Computed values

Formula & Space group & Case & Method & Remark & Result \\
\hline
ordered Hf$_{0.75}$Zr$_{0.25}$O$_{2}$ & P$\bar{4}$m2 & (110) biaxial strain, ε = -3% & optB88-vdW & - & volume 10.8 Å³ per atom \\
Pb$_{4}$SSe$_{2}$Te & I$\bar{4}$2m & - & PET-MAD-S 1.6 (machine-learned potential) & without LO-TO splitting & highest zone-center phonon frequency 169 cm⁻¹ \\
AlSe & P6$_{3}$mc & fixed GaSe cell & HSE06+D3(BJ) & - & calculated band gap 1.68 eV \\
NaPb2Fe2N3 & C2/c & - & r2SCAN & - & volume 18.9 Å³ per atom \\
C$_{8}$H$_{12}$S$_{4}$ & P$\bar{1}$ & - & HSE06+D3 & doubtful & hole mass (harmonic mean over directions) 2.231 m_e \\
Sr$_{2}$PdLiAs$_{2}$ & Pmma & - & MACE-MPA-0 (machine-learned potential) & - & volume 23.6 Å³ per atom \\
Zr$_{4}$NbC$_{4}$ & I4/m & - & HSE06 & - & calculated band gap 0.00 eV \\
La$_{3}$Cu$_{2}$Sn$_{4}$ & C2/m & (100) biaxial strain, ε = -1% & HISS & - & density of states within about 0.2 eV of the Fermi level 0.313 states/eV per atom; energy relative to the unstrained cell 2.800 meV/atom; mean in-plane stress, positive in tension -1.726 GPa \\